First-principles data

The (001) facet of orthorhombic W2MoSi6 [C222, orthorhombic] (19.8 Å thick film) was studied in HSE03, where its calculated E_gap equals 0.0 eV.
Within r2SCAN meta-GGA, the (110) facet of cubic Ba2CaMoO6 [Fm-3m, cubic] (9.0 Å thick film) is found to have a VBM depth below vacuum of 5.4 eV.
Within PBEsol+D3, a sheet of Sn3Se2S4 [P-1] (2 layers) is found to have an electron affinity (EA) of 5.3 eV.
A (001) film of In (about 13 Å thick, with Ti for the outermost In) was studied in DFT (PBE), where its mean nearest-neighbor separation equals 2.900 Å, its out-of-plane distance between the outermost atoms equals 9.627 Å and its substituent–host nearest-neighbor distance in the film equals 2.799 Å.
Within MACE-MPA-0+D3(BJ) (machine-learned potential), a neutral In vacancy (site 2 of 4) in In4GaAs5 [R3m] (30-atom cell, from the pure elements) is found to have an E_form of 2.3 eV.
orthorhombic chromium tantalate [Cmmm, orthorhombic] was studied in DFT (PBE), where its average DOS within approximately ±0.4 eV of the Fermi level equals 0.097 states/eV per atom, its spin polarization near EF equals 85.99 % and its maximum atom-resolved spin moment equals 2.947 μ_B.
A (110) slab of ScAlN2 (≈8-Å-thick layer, film plane {100} in the underlying cubic frame, outermost Sc exchanged for Ga) was studied in DFT-LDA, where its calculated E_gap equals 1.2 eV.
The (010) facet of monoclinic AlBNP [Cm, monoclinic] (4.6 Å thick film) was studied in DFT (PBEsol), where its mean nearest-neighbor separation equals 1.695 Å, its vertical distance between the film's topmost and bottommost nuclei equals 3.980 Å and its smallest interatomic separation equals 1.434 Å.